Calculated properties

Compound, Space group, Method, Interband imaginary permittivity ε″ at 3 eV, Interband imaginary permittivity ε″ at 5 eV
Co8Pd, I4/mmm, r2SCAN, 15, 4.7